Calculated properties

We ran r²SCAN+SOC on a (110) slab of BaCaZn [P4/nmm, tetragonal] (8.1 Å thick film) and found that its DOS within ~0.2 eV of EF is 1.007 states/eV per atom.